Computed values

Q: What does LAK with a full core hole on r2SCAN geometries give for an O atom (of a hydroxyl; neighbours Zn at 2.00 Å (which has 4 O), In at 2.16 Å (5 O), In at 2.60 Å (6 O); H at 0.977 Å; 0.98 Å from the defect) at interstitial H (charge +1; as a hydroxyl; nearest metals Zn at 2.3 Å, In at 2.5 Å, Zn at 2.8 Å, In at 2.9 Å and Zn at 3.1 Å) in amorphous InGaZnO₄ generated with a cooling rate of 270 K/ps (1 eV broadening, energy scale calibrated to ZnO's measured peak) (remark: such values missed their lab check; a learned potential made the glass)?
A: The O K-edge onset energy (σ = 0.25 Mb) is 533.43 eV, the intensity-weighted mean energy of the O K-edge absorption (528–548 eV) is 539.14 eV, the energy of the 1st of 2 peaks in the oxygen K-edge X-ray absorption spectrum is 535.7 eV and the E_peak (O K-edge XAS, 2nd of 2 peaks) is 539.4 eV.

Task: estimate the r2SCAN with a full core hole result for an O atom (neighbours Ga at 1.86 Å (which has 5 O), Zn at 1.96 Å (4 O), In at 2.08 Å (6 O); 2.16 Å from the defect) at an O vacancy (charge +2; the missing O was bonded to 2 In and 1 Ga; nearest metals In at 2.2 Å, In at 2.5 Å, Ga at 3.0 Å, Ga at 3.1 Å and In at 3.3 Å) in amorphous 3:1:2 indium-gallium-zinc oxide (1 eV broadening, energy scale calibrated to ZnO's measured peak) (remark: such values missed their lab check; a learned potential made the glass; includes a lasting rearrangement of the glass).
Answer: O K-edge onset energy (σ = 0.25 Mb) 531.78 eV, intensity-weighted mean energy of the O K-edge absorption (528–548 eV) 538.32 eV, energy of the 1st of 2 peaks in the oxygen K-edge X-ray absorption spectrum 534.5 eV and E_peak (O K-edge XAS, 2nd of 2 peaks) 539.1 eV

Q: What does LAK with a full core hole on r2SCAN geometries give for an O atom (of a hydroxyl; neighbours In at 2.18 Å (which has 6 O), In at 2.23 Å (5 O), In at 2.36 Å (6 O); H at 0.984 Å; 0.98 Å from the defect) at interstitial H (charge +1; as a hydroxyl; nearest metals In at 2.5 Å, In at 2.6 Å, In at 2.9 Å, In at 3.1 Å and In at 3.3 Å) in amorphous form of In₂O₃ (1 eV broadening, energy scale calibrated to ZnO's measured peak) (remark: such values missed their lab check; a learned potential made the glass; the structure isn't a minimum in HSE06)?
A: The O K-edge onset energy (σ = 0.25 Mb) is 533.58 eV, the intensity-weighted mean energy of the O K-edge absorption (528–548 eV) is 538.88 eV, the energy of the 1st of 2 peaks in the oxygen K-edge X-ray absorption spectrum is 535.7 eV and the E_peak (O K-edge XAS, 2nd of 2 peaks) is 538.0 eV.

Task: estimate the r2SCAN with a full core hole result for an O atom (neighbours Ga at 1.88 Å (which has 4 O), In at 2.14 Å (5 O), In at 2.40 Å (6 O)) in amorphous 10:1:1 indium-gallium-zinc oxide (defect-free, quenched sample 4, 1 eV broadening, energy scale calibrated to ZnO's measured peak) (remark: such values missed their lab check; a learned potential made the glass).
Answer: O K-edge onset energy (σ = 0.25 Mb) 531.50 eV, intensity-weighted mean energy of the O K-edge absorption (528–548 eV) 538.18 eV and X-ray energy at which the O K-edge absorption has its only peak 533.9 eV

Task: estimate the r2SCAN with a full core hole result for an O atom (neighbours Ga at 2.01 Å (which has 5 O), In at 2.18 Å (6 O), In at 2.18 Å (5 O), In at 2.19 Å (6 O); 3.07 Å from the defect) at an O vacancy (charge +2; the missing O was bonded to 3 In and 1 Ga; nearest metals Ga at 1.9 Å, In at 2.3 Å, In at 2.5 Å, In at 2.5 Å and In at 3.4 Å) in amorphous ternary oxide containing indium and gallium in a mole ratio of 3 to 1 (1 eV broadening, energy scale calibrated to ZnO's measured peak) (remark: such values missed their lab check; a learned potential made the glass; includes a lasting rearrangement of the glass).
Answer: O K-edge onset energy (σ = 0.25 Mb) 531.95 eV, intensity-weighted mean energy of the O K-edge absorption (528–548 eV) 538.48 eV, energy of the 1st of 3 peaks in the oxygen K-edge X-ray absorption spectrum 533.9 eV, E_peak (O K-edge XAS, 2nd of 3 peaks) 536.1 eV and E_peak (O K-edge absorption, peak 3 of 3) 538.9 eV

Task: estimate the LAK with a full core hole on r2SCAN geometries result for an O atom (neighbours Ga at 1.83 Å (which has 4 O), Ga at 1.85 Å (4 O), Ga at 2.05 Å (6 O)) in amorphous In-Ga-Zn oxide (In:Ga:Zn = 1:3:6) (defect-free, quenched sample 3, 1 eV broadening, energy scale calibrated to ZnO's measured peak) (remark: such values missed their lab check; a learned potential made the glass).
Answer: O K-edge onset energy (σ = 0.25 Mb) 532.46 eV, intensity-weighted mean energy of the O K-edge absorption (528–548 eV) 538.67 eV, energy of the 1st of 2 peaks in the oxygen K-edge X-ray absorption spectrum 535.5 eV and E_peak (O K-edge XAS, 2nd of 2 peaks) 537.8 eV

Task: estimate the LAK with a full core hole on r2SCAN geometries result for an O atom (neighbours In at 2.14 Å (which has 6 O), In at 2.20 Å (5 O), In at 2.21 Å (6 O)) in amorphous 5:1:6 indium-gallium-zinc oxide (defect-free, quenched sample 2, 1 eV broadening, energy scale calibrated to ZnO's measured peak) (remark: such values missed their lab check; a learned potential made the glass).
Answer: O K-edge onset energy (σ = 0.25 Mb) 531.08 eV, intensity-weighted mean energy of the O K-edge absorption (528–548 eV) 538.07 eV, energy of the 1st of 2 peaks in the oxygen K-edge X-ray absorption spectrum 532.9 eV and E_peak (O K-edge XAS, 2nd of 2 peaks) 537.3 eV

Q: What does LAK with a full core hole on r2SCAN geometries give for a hydroxyl's O at interstitial H (charge +1) in amorphous ternary oxide containing indium and gallium in a mole ratio of 1 to 1 (remark: such values missed their lab check; a learned potential made the glass; some sites include a lasting rearrangement of the glass)?
A: The mean O K-edge absorption onset over the 3 sites bonded to 3 In (cross-section threshold 0.25 Mb, 1 eV broadening, calibrated to the measured ZnO peak) is 533.47 eV, the photon energy at which the O K-edge cross-section first reaches 0.25 Mb, averaged over the 4 sites bonded to 1 In and 1 Ga (1 eV broadening, calibrated to the measured ZnO peak) is 533.19 eV, the intensity-weighted mean energy of O K-edge absorption in the 528–548 eV range, averaged over 16 sites, with spectra broadened by 1 eV and calibrated to the measured peak of ZnO is 539.49 eV, the centre of gravity of the oxygen K-edge X-ray absorption from 528 to 548 eV, with 1 eV broadening and the energy scale set by the measured ZnO peak, smallest of 16 site values is 538.89 eV, the O K-edge XANES centroid energy (max. of 16 sites, range 528–548 eV, broadening 1 eV, calibrated to the expt. ZnO peak) is 539.82 eV and the 1σ spread of the O K-edge absorption centroid over 16 sites is 0.29 eV.

Q: What does r2SCAN with a full core hole give for an O atom (neighbours Ga at 1.91 Å (which has 4 O), Zn at 1.93 Å (4 O), Zn at 1.95 Å (4 O), Zn at 2.00 Å (3 O)) in amorphous 1:1:4 indium-gallium-zinc oxide (defect-free, quenched sample 1, 1 eV broadening, energy scale calibrated to ZnO's measured peak) (remark: such values missed their lab check; a learned potential made the glass)?
A: The O K-edge onset energy (σ = 0.25 Mb) is 532.93 eV, the intensity-weighted mean energy of the O K-edge absorption (528–548 eV) is 538.80 eV, the energy of the 1st of 3 peaks in the oxygen K-edge X-ray absorption spectrum is 534.9 eV, the E_peak (O K-edge XAS, 2nd of 3 peaks) is 538.6 eV and the E_peak (O K-edge absorption, peak 3 of 3) is 545.2 eV.

Q: What does r2SCAN with a full core hole give for an O atom (neighbours Ga at 1.87 Å (which has 4 O), Zn at 1.94 Å (4 O), Zn at 2.06 Å (4 O), Zn at 2.09 Å (4 O)) in amorphous In-Ga-Zn oxide (In:Ga:Zn = 2:1:2) (defect-free, quenched sample 4, rearranged to a lower form, 1 eV broadening, energy scale calibrated to ZnO's measured peak) (remark: such values missed their lab check; a learned potential made the glass)?
A: The O K-edge onset energy (σ = 0.25 Mb) is 532.73 eV, the intensity-weighted mean energy of the O K-edge absorption (528–548 eV) is 538.50 eV, the energy of the 1st of 2 peaks in the oxygen K-edge X-ray absorption spectrum is 535.2 eV and the E_peak (O K-edge XAS, 2nd of 2 peaks) is 542.2 eV.

Task: estimate the LAK with a full core hole on r2SCAN geometries result for an O atom (neighbours In at 2.05 Å (which has 5 O), In at 2.10 Å (6 O), In at 2.12 Å (6 O)) in amorphous 5:1:3 indium-gallium-zinc oxide (defect-free, quenched sample 3, 1 eV broadening, energy scale calibrated to ZnO's measured peak) (remark: such values missed their lab check; a learned potential made the glass).
Answer: O K-edge onset energy (σ = 0.25 Mb) 531.25 eV, intensity-weighted mean energy of the O K-edge absorption (528–548 eV) 538.35 eV, energy of the 1st of 3 peaks in the oxygen K-edge X-ray absorption spectrum 533.2 eV, E_peak (O K-edge XAS, 2nd of 3 peaks) 536.4 eV and E_peak (O K-edge absorption, peak 3 of 3) 539.2 eV

Q: What does r2SCAN with a full core hole give for an O atom (neighbours Zn at 1.89 Å (which has 4 O), In at 2.05 Å (6 O), In at 2.12 Å (6 O)) in amorphous 2:2:1 indium-gallium-zinc oxide (defect-free, quenched sample 3, 1 eV broadening, energy scale calibrated to ZnO's measured peak) (remark: such values missed their lab check; a learned potential made the glass)?
A: The O K-edge onset energy (σ = 0.25 Mb) is 531.54 eV, the intensity-weighted mean energy of the O K-edge absorption (528–548 eV) is 538.63 eV, the energy of the 1st of 3 peaks in the oxygen K-edge X-ray absorption spectrum is 533.1 eV, the E_peak (O K-edge XAS, 2nd of 3 peaks) is 539.4 eV and the E_peak (O K-edge absorption, peak 3 of 3) is 543.2 eV.

Task: estimate the r2SCAN with a full core hole result for an O atom (neighbours In at 2.08 Å (which has 5 O), In at 2.11 Å (6 O), In at 2.16 Å (5 O)) in amorphous 3:1:1 indium-gallium-zinc oxide (defect-free, quenched sample 3, 1 eV broadening, energy scale calibrated to ZnO's measured peak) (remark: such values missed their lab check; a learned potential made the glass).
Answer: O K-edge onset energy (σ = 0.25 Mb) 531.30 eV, intensity-weighted mean energy of the O K-edge absorption (528–548 eV) 538.06 eV, energy of the 1st of 3 peaks in the oxygen K-edge X-ray absorption spectrum 532.8 eV, E_peak (O K-edge XAS, 2nd of 3 peaks) 536.8 eV and E_peak (O K-edge absorption, peak 3 of 3) 543.8 eV

Task: estimate the r2SCAN with half a core hole result for an O atom (neighbours Ga at 1.88 Å (which has 5 O), Ga at 1.91 Å (5 O), Ga at 1.99 Å (5 O)) in amorphous form of Ga₂O₃ (defect-free, quenched sample 1, 1 eV broadening, energy scale calibrated to ZnO's measured peak) (remark: such values missed their lab check; a learned potential made the glass).
Answer: O K-edge onset energy (σ = 0.25 Mb) 532.61 eV, intensity-weighted mean energy of the O K-edge absorption (528–548 eV) 539.67 eV, energy of the 1st of 3 peaks in the oxygen K-edge X-ray absorption spectrum 534.3 eV, E_peak (O K-edge XAS, 2nd of 3 peaks) 537.1 eV and E_peak (O K-edge absorption, peak 3 of 3) 541.0 eV

Q: What does r2SCAN with half a core hole give for an O atom (of a hydroxyl; neighbours Zn at 1.98 Å (which has 4 O), In at 2.17 Å (5 O), Zn at 2.33 Å (5 O); H at 0.996 Å; 1.0 Å from the defect) at interstitial H (charge +1; as a hydroxyl; nearest metals Zn at 2.5 Å, In at 2.6 Å, Zn at 2.6 Å, Zn at 2.6 Å and Zn at 2.6 Å) in amorphous In-Zn oxide (In:Zn = 1:3) (1 eV broadening, energy scale calibrated to ZnO's measured peak) (remark: such values missed their lab check; a learned potential made the glass)?
A: The O K-edge onset energy (σ = 0.25 Mb) is 533.43 eV, the intensity-weighted mean energy of the O K-edge absorption (528–548 eV) is 539.93 eV, the energy of the 1st of 2 peaks in the oxygen K-edge X-ray absorption spectrum is 535.2 eV and the E_peak (O K-edge XAS, 2nd of 2 peaks) is 540.1 eV.

Q: What does r2SCAN with a full core hole give for the mean spectrum of 8 random O atoms in amorphous ternary oxide containing indium and zinc in a mole ratio of 1 to 1 (defect-free, quenched sample 3, 1 eV broadening, energy scale calibrated to ZnO's measured peak) (remark: such values missed their lab check; a learned potential made the glass)?
A: The O K-edge onset energy (σ = 0.25 Mb) is 531.94 eV, the intensity-weighted mean energy of the O K-edge absorption (528–548 eV) is 538.41 eV, the energy of the 1st of 2 peaks in the oxygen K-edge X-ray absorption spectrum is 533.8 eV and the E_peak (O K-edge XAS, 2nd of 2 peaks) is 537.6 eV.